formula & functional & remark & log10(k_d/s⁻¹) for desorption at 200 °C & log10(k_d/s⁻¹) for desorption at 300 °C & log10(k_d/s⁻¹) for desorption at 400 °C \\
\hline
CO on the Mo/Si-terminated (110) surface of tetragonal MoSi2 & detailed balance with unit sticking on RPBE//rev-vdW-DF2 & the same calculation in rev-vdW-DF2 missed its lab check on binding energies & -1.0 & 1.9 & 3.8 \\
CH3CH2NHCH3/Ru(0001) & detailed balance with unit sticking on rev-vdW-DF2 & this method missed its lab check on binding energies & 3.0 & 5.4 & 7.2 \\
PtO/Pt(111) & detailed balance with unit sticking on rev-vdW-DF2 & this method missed its lab check on binding energies & -26.1 & -18.7 & -13.5 \\
adsorbed WBr3 on Si-terminated tetragonal WSi2(112) & detailed balance with unit sticking on RPBE//rev-vdW-DF2 & the same calculation in rev-vdW-DF2 missed its lab check on binding energies & -24.8 & -17.3 & -12.1 \\